First-principles data

PdGaO2 (palladium gallium oxide) (P63/mmc, hexagonal)
functional: HSE06
calculated band gap Eg: 0.00 eV

AlAsIn3PSb2 (Cm, monoclinic)
functional: PBEsol
polycrystalline shear modulus in the Voigt-Reuss-Hill approximation: 25.96 GPa
polycrystalline Young's modulus (Hill): 67.04 GPa
max. Γ phonon freq. (computed cell): 371.2 cm-1
energy relative to the composition-weighted average of In4PAsSb2 and Al4PAsSb2 in their I-42m forms: 1.441 meV atom⁻¹
VRH Poisson's ratio: 0.291
calculated Vickers hardness (empirical relation): 3.920 GPa

AsCd2P2SbSn2 (C2, monoclinic)
functional: PET-OMAD-S (machine-learned potential)
mean atomic volume: 27.8 Å³/atom

TiSe2 (Pbcn)
functional: r²SCAN
minimum optical phonon frequency ω_min at the Γ point (imaginary modes negative): 66.72 cm-1